First-principles data

[r2SCAN] (110) Co24Mn5 surface (space group I-43m, No. 217): surface energy σ = 2.30 J/m²
[r²SCAN+rVV10] Ga2CuLi4AsS8 (space group P-42m, No. 111): modulus of rigidity = 23 GPa, Young's modulus (Y) = 60 GPa
[r²SCAN+rVV10] ZnNaN (space group I4/mmm, No. 139): ρ_calc = 3.38 g/cm3, energy above the convex hull of competing phases = 22 meV/atom, cohesive energy Ec = 2.67 eV/atom
[r2SCAN] AgNiAlCl6 (space group R3): formation energy from the elements = -1.26 eV/atom
[r2SCAN] (211) Nd5NSe4 surface (space group P2_1/m, No. 11): WF = 2.46 eV
[r2SCAN] Zr2Ni2Sn (space group P42/mnm), elements: metals: lowest energy change on exchanging the positions of two dissimilar atoms = 2.04 eV
[r²SCAN+D4] lanthanum(II) bromide (LaBr2) (space group P-3m1, No. 164), (0001) surface: WF = 3.85 eV
[BEEF-vdW, on RPBE's structures] nickel disilicide (NiSi2) (space group Fm-3m, No. 225), (111) surface: adsorption energy ΔE_H calculated with the BEEF-vdW functional = -0.18 eV, CO adsorption energy (BEEF-vdW) = -0.08 eV, BEEF-vdW adsorption energy of H relative to that of CO = -0.10 eV